Computed values

r²SCAN run on cesium zinc antimonide (Cs4ZnSb2) in R-3m, No. 166, using the Fr4ZnSb2 cell parameters finished: lowest optical phonon at the zone centre (negative if imaginary) = 20.50 cm⁻¹
PET-MAD-S 1.6 (machine-learned potential) run on Li3Sc3Ag3Al2Ga in Imm2, No. 44, -0.5% equibiaxial strain in (001) finished: lowest optical phonon at the zone centre (negative if imaginary) = 61.05 cm⁻¹
GGA-PBEsol run on silver thallium iodide (AgTlI2) in I4/mcm, No. 140, at 4 GPa finished: lowest optical phonon at the zone centre (negative if imaginary) = 25.36 cm⁻¹
GGA-PBEsol run on D019 Fe3Ga in P63/mmc, +1.6% uniaxial strain along [0001] finished: lowest optical phonon at the zone centre (negative if imaginary) = 139.6 cm⁻¹
r²SCAN run on CaAg2GeS4 in I222, No. 23, +0.75% uniaxial deformation along [100] finished: lowest optical phonon at the zone centre (negative if imaginary) = 51.62 cm⁻¹
r²SCAN run on Hf3C2N in P-3m1, No. 164, strained +1.8% in shear between [0001] and [1-100] finished: lowest optical phonon at the zone centre (negative if imaginary) = 99.58 cm⁻¹
GGA-PBEsol run on B2AsSb in P-4m2, No. 115, strained +1.5% in shear between [100] and [001] finished: lowest optical phonon at the zone centre (negative if imaginary) = 152.2 cm⁻¹, mean lattice thermal conductivity at 300 K = 277.4 W/(m K), lattice thermal conductivity across the c axis at 300 K = 315.8 W/(m K), lattice thermal conductivity along the c axis at 300 K = 200.6 W/(m K), mean lattice thermal conductivity at 300 K with a single isotope of each element = 357.5 W/(m K)
r²SCAN run on Zr-Au-Zn compound ZrAuZn4 in P6/mmm, No. 191, +1.6% equibiaxial strain in (11-20) finished: lowest optical phonon at the zone centre (negative if imaginary) = 62.96 cm⁻¹
PET-OMat-S (machine-learned potential) run on Al4P3As in R3m finished: lowest optical phonon at the zone centre (negative if imaginary) = 67.68 cm⁻¹, mean lattice thermal conductivity at 300 K = 46.19 W/(m K), lattice thermal conductivity across the c axis at 300 K = 56.04 W/(m K), mean lattice thermal conductivity at 300 K with a single isotope of each element = 46.19 W/(m K)
GGA-PBEsol run on Y6PO12 in R-3, No. 148 finished: lowest optical phonon at the zone centre (negative if imaginary) = 109.3 cm⁻¹
GGA-PBEsol run on K2SrI4 in C2/m finished: lowest optical phonon at the zone centre (negative if imaginary) = 26.69 cm⁻¹, mean electronic relative permittivity = 3.195, long-wavelength refractive index (mean over directions) = 1.788
rev-vdW-DF2 run on silicon phosphide in P-3m1, No. 164, -0.5% equibiaxial strain in (0001) finished: lowest optical phonon at the zone centre (negative if imaginary) = 106.6 cm⁻¹, mean lattice thermal conductivity at 300 K = 59.52 W/(m K), lattice thermal conductivity across the c axis at 300 K = 87.09 W/(m K), lattice thermal conductivity along the c axis at 300 K = 4.359 W/(m K), mean lattice thermal conductivity at 300 K with a single isotope of each element = 60.94 W/(m K)